DFT-r2SCAN run on Cu₂F₂SSr₂Te (P4mm) finished: bulk over shear modulus = 2.33, longitudinal sound speed = 4.29 km/s, transverse sound speed = 2.24 km/s, mean sound speed = 2.51 km/s, Debye temperature = 281 K, minimum lattice thermal conductivity = 0.69 W/(m K)
DFT-r2SCAN run on Pd₉V₂Zn (P4/mmm) (remark: metallic, and in good metals electrons carry most of the heat) finished: bulk over shear modulus = 2.68, longitudinal sound speed = 5.00 km/s, transverse sound speed = 2.50 km/s, mean sound speed = 2.80 km/s, Debye temperature = 342 K, minimum lattice thermal conductivity = 0.93 W/(m K)
DFT-r2SCAN run on NiS₂Sr (P4/nmm) finished: bulk over shear modulus = 2.15, longitudinal sound speed = 4.68 km/s, transverse sound speed = 2.51 km/s, mean sound speed = 2.80 km/s, Debye temperature = 306 K, minimum lattice thermal conductivity = 0.73 W/(m K)
r2SCAN+U run on BFeH₂O₁₀P₂Sr (C2/c) finished: bulk over shear modulus = 1.68, longitudinal sound speed = 6.65 km/s, transverse sound speed = 3.83 km/s, mean sound speed = 4.26 km/s, Debye temperature = 577 K, minimum lattice thermal conductivity = 1.7 W/(m K)
DFT-r2SCAN run on InZn₃Zr₂ (Fmmm) (remark: metallic, and in good metals electrons carry most of the heat) finished: bulk over shear modulus = 1.50, longitudinal sound speed = 5.23 km/s, transverse sound speed = 3.11 km/s, mean sound speed = 3.44 km/s, Debye temperature = 389 K, minimum lattice thermal conductivity = 0.92 W/(m K)
DFT-r2SCAN run on CrFe₄Pd (F-43m) (remark: metallic, and in good metals electrons carry most of the heat) finished: bulk over shear modulus = 1.64, longitudinal sound speed = 5.71 km/s, transverse sound speed = 3.32 km/s, mean sound speed = 3.68 km/s, Debye temperature = 466 K, minimum lattice thermal conductivity = 1.2 W/(m K)
DFT-r2SCAN run on AgIn₃La₃Pt₂ (P-62m) (remark: metallic, and in good metals electrons carry most of the heat) finished: bulk over shear modulus = 2.53, longitudinal sound speed = 3.67 km/s, transverse sound speed = 1.86 km/s, mean sound speed = 2.09 km/s, Debye temperature = 214 K, minimum lattice thermal conductivity = 0.49 W/(m K)
DFT-r2SCAN run on Y2Co3Ga9 (Cmcm) (remark: metallic, and in good metals electrons carry most of the heat) finished: bulk over shear modulus = 1.60, longitudinal sound speed = 5.42 km/s, transverse sound speed = 3.17 km/s, mean sound speed = 3.51 km/s, Debye temperature = 420 K, minimum lattice thermal conductivity = 1.1 W/(m K)